Computed values

| Formula | Symmetry | Case | Functional | Remark | Result |
|---|---|---|---|---|---|
| clean Cu(111) | - | Cl atom (bonded to Hf) of intact adsorbed HfCp2Cl2, surface concentration Γ = 1.14 nm⁻² | r2SCAN ΔSCF on r2SCAN+rVV10 geometries | its lab check passed, but had no case like this; the hole is probably overscreened in this small cell; a charge-transfer final state, so the main line may lie higher | binding energy E<sub>b</sub> of the chlorine 2p3/2 level with respect to the Fermi energy after calibration to one experimental line 199.07 eV |
| gas-phase reaction In(tBu)Cl2 → InCl2 + tBu | - | - | a collision-limit estimate on PBE0-D3(BJ) | not checked against measurements | maximum possible log10 k∞ at 200 °C, k∞ in s⁻¹ -2.9; maximum possible log10 k∞ at 300 °C, k∞ in s⁻¹ 1.0; maximum possible log10 k∞ at 400 °C, k∞ in s⁻¹ 3.7 |
| Si(100)-2×1 surface with one OH and one H per dimer and all OH groups aligned on one side of the row | - | reaction O-H* + AlCl3 → O-AlCl2* + HCl (first ligand exchange), lateral cell size 1.18 nm² | r2SCAN+rVV10 | - | μ<sub>z</sub>(TS) − μ<sub>z</sub>(initial surface) per cell with z pointing out of the surface -0.98 e Å; net charge on the reacting H atom from Hirshfeld population analysis of the transition state 0.08 e; net charge on the reacting Al atom from Hirshfeld population analysis of the transition state 0.42 e; net charge on the reacting Cl atom from Hirshfeld population analysis of the transition state -0.24 e; post-step minus pre-step surface dipole moment per cell (outward positive, any released gas excluded) -0.59 e Å |
| rutile TiO<sub>2</sub> | - | Cu<sub>i</sub>, chemical potentials referenced to the elemental phases | HSE06 | a lower state may be missing; not checked against measurements | ΔH<sub>f</sub> (E<sub>F</sub> = E<sub>VBM</sub> + E<sub>g</sub>/2) 0.16 eV; favoured charge state with the Fermi energy at the middle of the band gap 2 e; formation energy (charge +3, Fermi level at VBM) -4.10 eV; formation energy (charge +2, Fermi level at VBM) -3.25 eV; formation energy (charge +1, Fermi level at VBM) -0.60 eV; formation energy (charge 0, Fermi level at VBM) 2.61 eV |
| Mo(PF<sub>2</sub>)<sub>2</sub>* fragmentation step giving Mo(PF<sub>2</sub>)* + PF<sub>2</sub>* on an Mo(110) slab | - | - | harmonic transition-state theory on optB88-vdW//rev-vdW-DF2 | the same calculation in rev-vdW-DF2 missed its lab check on barriers; only an estimate, as no saddle converged; a reactant or product has no intact minimum | log10 of the reverse rate constant in s⁻¹ at 300 °C, per site at unit coverages 8.5 |
| 0°-aligned MoSe<sub>2</sub> bilayer undergoing interlayer slip from AbA-BcB to AbA-CaC stacking | - | layers pressed together at 8 GPa, registry given from bottom to top, anions as capital letters | r2SCAN+rVV10 | not checked against measurements | line energy of a shear domain wall in the Frenkel-Kontorova model 1.728 eV/nm; tensile domain wall energy (Frenkel-Kontorova model) 2.787 eV/nm; Frenkel–Kontorova width of a tensile-type domain wall 3.25 nm |
| clean TiN(100) surface | - | surface Ti atom (bonded to H and 5 N; 0.1 Å above the adsorbate-free surface's top heavy atom) beside adsorbed atomic H, surface concentration Γ = 0.86 nm⁻² | PBEsol ΔSCF on r2SCAN+rVV10 geometries | its lab check passed, but had no case like this; its calibration, in a metal, may not carry over | binding energy E<sub>b</sub> of the titanium 2p3/2 level with respect to the Fermi energy after calibration to one experimental line 454.88 eV |
| CH<sub>2</sub>CHCHCHO adsorbed on the Ir(211) surface | - | - | r2SCAN+rVV10//rev-vdW-DF2 | the same calculation in rev-vdW-DF2 missed its lab check | ΔE<sub>f</sub> (vs. CH<sub>4</sub>(g), H<sub>2</sub>O(g), H<sub>2</sub>(g)) 2.25 eV |
| Σ11 (554)/(-1-18)[1-10] asymmetric tilt grain boundary in bcc Nb | - | - | r2SCAN | this method missed its lab check | specific grain boundary energy 1.238 J/m²; interface excess volume per area 0.11 Å |
| an isolated pair of neutral Zn and La atoms | - | lowest electronic state found, head-on collision, by centre-of-mass energy | scalar-relativistic Hartree-Fock | not checked against measurements | turning-point distance for a collision energy of 1 eV 2.501 Å; turning-point distance for a collision energy of 3 eV 2.189 Å; turning-point distance for a collision energy of 10 eV 1.805 Å; turning-point distance for a collision energy of 30 eV 1.463 Å; turning-point distance for a collision energy of 100 eV 1.135 Å; turning-point distance for a collision energy of 300 eV 0.887 Å |
| the reaction MoNBr* → MoN* + Br* on Mo/N-terminated β-Mo2N(001) | - | - | rev-vdW-DF2 | the saddle has no imaginary mode on a rigid slab | TS Mo···Br distance (bond cleavage) 4.08 Å; net charge on the adsorbate at the saddle point (Bader partitioning) -1.04 e; E<sub>ZPE</sub>(TS) − E<sub>ZPE</sub>(IS) -0.02 eV |
| (-111) crystal plane of beta-phase ZrF<sub>4</sub>, as a surface | - | reaction Zr(hfac)2* + 2 F* → Zr vacancy + ZrF2(hfac)2(g) at a top Zr atom (originally bonded to 6 F), A = 1.80 nm² per surface cell | r2SCAN+rVV10 | not checked against measurements | desorption energy (E<sub>des</sub>) of the etch product 2.35 eV |
| RuO4 adsorbed on Ru(0001) precovered with 7.9 NH per nm² | - | 1.02 nm² cell | r2SCAN+rVV10//rev-vdW-DF2 | the same calculation in rev-vdW-DF2 missed its lab check on clean surfaces; the layer rearranges into a higher form than its reference, and a lower one may exist; an adsorbed state may be short-lived; it may split as it lands; a ligand has nearly left the adsorbed molecule | adsorption energy relative to that on the clean surface (positive = destabilized) 1.07 eV |
| H interstitial in 5:1:3 (In:Ga:Zn) amorphous In-Ga-Zn oxide | - | mean over O sites coordinated by 1 In and 3 Zn | r2SCAN | a learned potential made the glass; not checked against measurements | ΔE relative to the O-site average, q = +1 -0.14 eV |
| B diffusing outward at the Pt(111) surface | - | from the preferred subsurface site in the top 2.15 Å to the preferred adsorption site, at 2.1 B atoms per nm² | r2SCAN+rVV10 + harmonic transition-state theory on rescaled rev-vdW-DF2 geometries and vibrations | not checked against measurements | base-10 logarithm of the rate constant in s⁻¹ at 200 °C 8.5; base-10 logarithm of the rate constant in s⁻¹ at 300 °C 9.3; base-10 logarithm of the rate constant in s⁻¹ at 400 °C 9.8 |
| gas-phase dissociation PhCOOH → C7H5O (SMILES O=[C]c1ccccc1) + OH | - | parent molecule: benzoic acid | ωB97M-V//ωB97X-D3(BJ) | not checked against measurements | 0 K bond dissociation energy 4.68 eV |
| reaction Co(cyclo[CCHCHCHCH])(Cp)* → Co(Cp)* + cyclo[CCHCHCHCH]* on Co/Si-terminated CoSi(100) | - | - | optB88-vdW//rev-vdW-DF2 | this method puts whole depositions too far uphill | reaction energy for separately adsorbed reactants and products -0.43 eV |
| Ge + Zr system (two neutral atoms in free space) | - | lowest electronic state found, relative to the separated-atom limit | scalar-relativistic CCSD(T) | not checked against measurements | interaction energy at a separation of 0.9 Å 230.8 eV; interaction energy at a separation of 1 Å 149.9 eV; interaction energy at a separation of 1.1 Å 98.22 eV; interaction energy at a separation of 1.2 Å 64.49 eV; interaction energy at a separation of 1.3 Å 42.16 eV; interaction energy at a separation of 1.5 Å 17.32 eV |
| a-Si<sub>3</sub>N<sub>4</sub> with 4.3 NH<sub>2</sub>/nm² and 4.3 NH/nm² | - | reaction [C2F3O2]* + Mo(CO)6 → [C2F3O2]Mo(CO)5* + CO at a full inhibitor layer of CF3COOH (bound by CF3COOH + NH2* → C2O2F3* + NH3; 3.4 per nm²), less one molecule per cell,, 1.16 nm² slab cell, gas phase at 10 Pa | transition-state theory on ωB97M-V//r2SCAN+rVV10 | not checked against measurements; its edge-sharing tetrahedra may be unusually reactive; one patch of a glass that a learned potential made; the slab has a lower form; with estimated vibrations | log₁₀ of the net reaction rate per surface site (s⁻¹) at 150 °C, side reactions ignored -9.0; log₁₀ of the net reaction rate per surface site (s⁻¹) at 250 °C, side reactions ignored -7.2; log₁₀ of the net reaction rate per surface site (s⁻¹) at 350 °C, side reactions ignored -6.0 |
| MoO2Cl2 adsorbed on bare In0.5Ga0.5As(110) | - | coverage 0.69 per nm², intact | r2SCAN+rVV10 | the alloy is an ordered stand-in | shortest Cl-In bond length between adsorbate and surface 2.77 Å; shortest Mo-As bond length between adsorbate and surface 2.72 Å; shortest O-Ga bond length between adsorbate and surface 2.06 Å; largest adsorption-induced change in Mo-Cl bond length 0.228 Å; largest adsorption-induced change in Mo-O bond length 0.064 Å |
| hexagonal AlN | P6<sub>3</sub>mc | wurtzite phase, sheared on the (0001) plane in the [1-100] direction under 8 GPa constant confining pressure, remaining stresses relaxed, stress and strain measured from the hydrostatically compressed state | r2SCAN | - | frequency of the softest non-translational phonon mode in a small supercell under 24.5% shear strain (negative values denote imaginary modes) 3.14 THz |
| amorphous InGaZnO<sub>4</sub> surface with OH at an areal density of 6.9 nm⁻² | - | Cl atom (bonded to In of the surface; accepting an H bond from O) of reacted SiMe3Cl (split into C3H9Si (on O) and Cl (on In)), surface concentration Γ = 0.86 nm⁻² | r2SCAN on r2SCAN+rVV10 geometries | one small patch, and a learned potential made the glass; the surface is metastable, as it has a lower form; other products may be lower | Bader charge on Cl in the ground state -0.67 e; Bader charge on Cl in the core-hole state, including the charge of the hole 0.06 e; ΔN<sub>Bader</sub> of the adsorbate (core-hole state minus ground state, overestimates charge transfer) 0.23 |
| the gas-phase dissociative electron attachment e⁻ + TiPhCl3 → TiCl3⁻ + Ph | - | - | B2GP-PLYP-D3(BJ)//ωB97X-D3(BJ) | not checked against measurements | thermochemical threshold at 0 K 0.93 eV |
| gaseous TeCl(NHMe) | - | name: chloro(methylamido)tellurium | B2GP-PLYP-D3(BJ)//ωB97X-D3(BJ) | not checked against measurements | ionisation energy (vertical) 8.38 eV; IP_ad 8.06 eV; EA_vert 0.12 eV; adiabatic electron affinity 1.46 eV; E(neutral) − E(anion) at the anion's equilibrium geometry 2.92 eV |
| substitutional Sn_Ti at the 180° domain boundary on (100) in tetragonal BaTiO<sub>3</sub> | - | a and b locked to those of SrTiO<sub>3</sub>, defect with q = 0 at (0.5, 0.5, 0.5) (non-polar parent cell, fractional), A<sub>wall</sub> = 65 Å² per defect, flat-wall switching path | LDA on r2SCAN+rVV10 geometries | not checked against measurements; the defect partly reverses its neighbours; may not be converged with the cell's length | activation energy for the domain wall to step through the defect (easier direction) 0.183 eV; domain-wall step barrier through the defect, harder direction 0.183 eV; overall energy barrier for the domain wall to pass the defect, easier direction 0.386 eV; overall barrier to wall passage through the defect, higher-barrier direction 0.387 eV |
| gas-phase negative ion formation via e⁻ + SiF<sub>2</sub>ClBr → SiFClBr⁻ + F | - | - | B2GP-PLYP-D3(BJ)//ωB97X-D3(BJ) | not checked against measurements | thermochemical threshold at 0 K 3.80 eV |
| non-crystalline In–Ga–Zn oxide with [In]:[Ga]:[Zn] = 4:1:1 | - | O atom (bonded to 2 In and 1 Ga; to 2 In, 1 Ga and 1 Zn without the defect; 3.49 Å from the defect) at interstitial H (charge -1; as a hydroxyl; nearest metals Ga at 2.3 Å, In at 2.4 Å, In at 2.6 Å, Zn at 2.7 Å and In at 2.7 Å) | LAK on r2SCAN geometries | such values missed their lab check; a learned potential made the glass; metals trap two of the electrons, and in HSE06 such forms are almost never as stable as charge +1 | ¹⁷O quadrupolar coupling constant C_Q 3.98 MHz |
| bixbyite In<sub>2</sub>O<sub>3</sub> | Ia-3 | V<sub>In</sub>-Si<sub>In</sub> associate, q = -2, In sites with In–O = 2.18 Å (×6) and In–O = 2.13–2.23 Å (×6), respectively | r2SCAN | - | atoms-in-molecules (AIM) charge of one indium atom 4.5 Å from the defect's center 1.93 e; atoms-in-molecules (AIM) charge of one indium atom 5.0 Å from the defect's center 1.93 e |
| gas-phase dissociative electron attachment e⁻ + SiHEt → SiH + C2H5⁻ | - | - | B2GP-PLYP-D3(BJ)//ωB97X-D3(BJ) | not checked against measurements | thermochemical threshold at 0 K 3.17 eV |
| gaseous acetylacetone (enol) (Hacac) | - | C atom (bonded to O and 2 C; C-O 1.25 Å, C-C 1.43 to 1.50 Å), single molecule in vacuum | r2SCAN on r2SCAN+rVV10 geometries | - | Bader charge on C in the ground state 0.87 e; Bader charge on C in the core-hole state, including the charge of the hole -0.29 e |
| gas-phase reaction InMe3 + HF → InMe2F + CH4 | - | - | PBE0-D3(BJ) | not checked against measurements | 298 K reaction enthalpy -111.9 kJ/mol; molar reaction entropy Δ_rS_m at 298 K and 1 bar -2 J/(mol K) |
| a-Al<sub>2</sub>O<sub>3</sub> slab with 7.2 surface OH per nm² | - | reaction C2H2N3* + H2 → triazole + H* at a full inhibitor layer of 1,2,4-triazole (bound by triazole + OH* → C2H2N3* + H2O; 2.7 per nm²), 1.11 nm² slab cell, gas phase at 10 Pa | transition-state theory on HSE06-D3(BJ)//r2SCAN+rVV10 | r2SCAN+rVV10 missed its lab check on layers' densities and losses; one patch of a glass that a learned potential made; the slab has a lower form | E<sub>a</sub>(from adsorbed state, 250 °C) in the Arrhenius rate law 2.67 eV; log10 of the rate constant from the adsorbed state in s⁻¹ at 250 °C -13.9; log10 of the rate constant of the reverse reaction in s⁻¹ at 250 °C 5.8; activation energy from the local Arrhenius slope for gaseous product desorption at 250 °C 0.92 eV; common logarithm of k<sub>des</sub> in s⁻¹ for the volatile product at 250 °C 9.3; base-10 logarithm of the reactive sticking coefficient, 250 °C -28.3 |